Crystal  Case  Functional  Remark  Result
amorphous In-Ga-Zn oxide (In:Ga:Zn = 4:1:1)  In atom (bonded to 5 O at 2.01 to 2.25 Å), defect-free, quenched sample 1  LAK on r²SCAN geometries  such values missed their lab check, which had only other elements; a learned potential made the glass; the sign means little, as η is near 1  ¹¹⁵In quadrupolar coupling constant C_Q -326 MHz
amorphous InGaZnO4 cooled from the melt at 270 K/ps  In atom (bonded to 4 O; to 5 O without the defect; 2.70 Å from the defect) at an O vacancy holding one H (charge +1; as H on metal; the missing O was bonded to 1 In, 1 Ga and 2 Zn; nearest metals Ga at 1.9 Å, Zn at 2.4 Å, Zn at 2.5 Å, In at 2.8 Å and Ga at 3.3 Å)  HSE06 on r²SCAN geometries  such values missed their lab check, which had only other elements; a learned potential made the glass  ¹¹⁵In quadrupolar coupling constant C_Q -509 MHz
amorphous 10:1:1 indium-gallium-zinc oxide  In atom (bonded to 6 O; 2.60 Å from the defect) at interstitial H (charge +1; as a hydroxyl; nearest metals In at 2.6 Å, In at 2.6 Å, Ga at 2.7 Å, In at 3.1 Å and Zn at 3.2 Å)  HSE06 on r²SCAN geometries  such values missed their lab check, which had only other elements; a learned potential made the glass  ¹¹⁵In quadrupolar coupling constant C_Q 152 MHz
amorphous 4:2:3 indium-gallium-zinc oxide  In atom (bonded to 4 O; to 5 O without the defect; 2.38 Å from the defect) at an O vacancy holding one H (charge -1; as H on metal; the missing O was bonded to 3 In and 1 Zn; nearest metals In at 1.9 Å, In at 2.2 Å, In at 2.2 Å, In at 2.4 Å and Zn at 2.9 Å)  r2SCAN  such values missed their lab check, which had only other elements; a learned potential made the glass; it may ionize in a larger cell; metals trap two of the electrons, and in HSE06 such forms are almost never as stable as charge +1  ¹¹⁵In quadrupolar coupling constant C_Q 167 MHz; electric-field-gradient (EFG) asymmetry η 0.84